| formula | case | functional | remark | filled Kohn-Sham level of H relative to the conduction band minimum (charge -1) [eV] |
|---|---|---|---|---|
| H_i defect in amorphous In-Sn-Zn oxide, cation ratio In:Sn:Zn = 4:1:1 | mean of the values at the individual sites | HSE06 (relaxed in HSE06) | a learned potential made the glass; probably too shallow; leaves out levels buried in the valence band, so may be too shallow | -1.50 |